Simulation summary

[r²SCAN] Co₂₃B₆ (100) surface (space group No. 225): surface energy σ = 2.71 J/m^2
[r²SCAN] TiMoC₂ (10-10) surface (space group No. 194): electron work function = 3.89 eV
[r2SCAN, against HSE06's band edges] LiZn₂AlS₄ (space group No. 31), P substitutional on S: donor ionization energy = 3.65 eV, acceptor energy level EA measured from the top of the valence band = 1.78 eV, ionisation energy of the defect's deepest level with respect to the closer band edge = 1.78 eV, photon energy at the acceptor emission maximum = 1.78 eV, classical carrier capture barrier ΔEb = 1.28 eV
[r2SCAN+rVV10, with faces that a learned potential relaxed and DFT didn't] NdCoSi (space group No. 129): E_f (5 nm NP, from slabs relaxed by MLIP, not DFT) = -0.455 eV per atom